L21 Ni2MgSb, (100) slab, terminated by half a plane of MgSb over 2 Ni by r2SCAN meta-GGA -> work function 3.90 eV
BiAuPd2 in Fm-3m, (111) slab, terminated by Bi over Pd by r2SCAN meta-GGA -> work function 4.11 eV
IrRhBaO6 in P312, (10-10) slab, terminated by half a plane of BaO2 over Ir by r2SCAN meta-GGA -> work function 4.21 eV
Zn2Ru2SrB in P4/mmm, (100) slab, terminated by RuZn2 over SrRuB by r2SCAN meta-GGA -> work function 4.24 eV
AlGeP in P3m1, (10-11) slab, terminated by Ge over Al by r2SCAN meta-GGA -> work function 4.55 eV
Sn5Zn2Hg3Cu10S20 in C2, (20-1) slab, terminated by Cu over S, Sn and CuS2 by r2SCAN meta-GGA -> work function 5.41 eV
Bi4Rh7S4 in C2/m, (20-1) slab, terminated by Bi over Bi and RhS2 by r2SCAN meta-GGA -> work function 4.63 eV
Ir3MnLa2 in R-3m, (01-12) slab, terminated by half a plane of MnIr over La by r2SCAN meta-GGA -> work function 3.14 eV
TiFePt2 in I4/mmm, (001) surface, ending in half a plane of Pt over TiFe by r2SCAN meta-GGA -> work function 4.50 eV
B2 RhGa in Pm-3m, (110) surface, ending in RhGa over RhGa by r2SCAN meta-GGA -> work function 4.93 eV
AlTiNi2 in Fm-3m, (111) slab, terminated by half a plane of Ni over Ti by r2SCAN meta-GGA -> work function 3.85 eV
Hf2Si in I4/mcm, (101) surface, ending in Hf over Si by r2SCAN meta-GGA -> work function 3.40 eV